Computed values

AgCuIn (R3m) by PET-OMAD-S (machine-learned potential) → formation energy 0.13 eV per atom